Calculated properties

At the vdW-DF-cx level, a sheet of CoCl3 shows a conduction band minimum below the vacuum level of 5.26 eV.

According to DFT (r2SCAN), the (010) surface of Hf5C4N [Immm] (9.2 Å film) has a surface energy of 1.85 J/m².